Compound & System & Method & Remark & ΔG(separated reactants → reactant complex) at 25 °C [kJ mol⁻¹] & Gibbs free energy of the first intermediate (adduct) relative to the separated reactants at 25 °C [kJ mol⁻¹] & Relative Gibbs energy of TS2 (hydrogen transfer, 25 °C, separated reactants as zero) [kJ mol⁻¹] & ΔG(separated reactants → adduct Int2) at 25 °C [kJ mol⁻¹] & Gibbs free energy change from the isolated reactants to the third transition state (coupled Si-O cleavage and H transfer) at 25 °C [kJ mol⁻¹] & Gibbs energy ΔG of the post-reactive complex relative to the reactants at infinite separation (25 °C) [kJ mol⁻¹] \\
\hline
Si–O bond-breaking reaction of water with Si(OH)₂F-OSi(OH)₃ (a cluster mimicking SiO₂) promoted by F⁻(aq) & 3 extra explicit H2O, [etchant] = 1 M, associative pathway & ωB97M-V/C-PCM//B3LYP-D4 & this method missed its lab check & -17.6 & 13.7 & 30.8 & 20.5 & 35.3 & -0.3 \\